- diffusion of the B interstitial or interstitialcy along the Σ5 (310)[001] symmetric tilt grain boundary in diamond-cubic Si, charge 0: PBEsol (remark: not checked against measurements; a filled level lies in the conduction band, so the defect's own charge may not be the cell's) migration barrier along the easiest direction, referenced to bulk 0.17 eV, migration barrier in the easiest direction minus the bulk's, plus the segregation energy -0.38 eV
- diffusion of the pair of substitutional Si and a vacancy on Ta sites along the Σ7 (21-30) twin boundary in WC-type TaN: RPBE (remark: not checked against measurements; not relaxed in its magnetic state) migration barrier along the easiest direction, referenced to bulk 0.16 eV, migration barrier in the easiest direction minus the bulk's, plus the segregation energy -1.22 eV
- diffusion of the W vacancy along the (211) twin boundary in C11b WSi2: RPBE (remark: not checked against measurements; may depend on the cell's width) migration barrier along the easiest direction, referenced to bulk -2.26 eV, migration barrier in the easiest direction minus the bulk's, plus the segregation energy -2.60 eV
- diffusion of the pair of substitutional P and a vacancy on Ni sites along the Σ7 (321)[-111] symmetric tilt grain boundary in CsCl-type NiAl: RPBE (remark: not checked against measurements; a path might leave an antisite behind) migration barrier along the easiest direction, referenced to bulk -0.17 eV, migration barrier in the easiest direction minus the bulk's, plus the segregation energy -1.50 eV
- in-plane migration of the substitutional S plus Ru-site vacancy pair along the Σ3 (111)[1-10] symmetric tilt boundary of RuAl with the CsCl structure: RPBE (remark: not checked against measurements; the defect's lowest form includes an antisite, and might come apart; a path might leave an antisite behind) migration barrier along the easiest direction, referenced to bulk 0.24 eV, migration barrier in the easiest direction minus the bulk's, plus the segregation energy -1.17 eV
- diffusion of the Al self-interstitial along the coincidence interface of NiAl(110) with O-terminated α-quartz SiO2(0001), matched at 15:8 surface cells, rotated by 30°, SiO2 strained by 2.9% and 0.8%: r2SCAN (remark: this method missed its lab check; an idealized interface; the defect's lowest form includes an antisite, and might come apart) migration barrier along the easiest direction, referenced to bulk 1.23 eV, migration barrier in the easiest direction minus the bulk's, plus the segregation energy -5.15 eV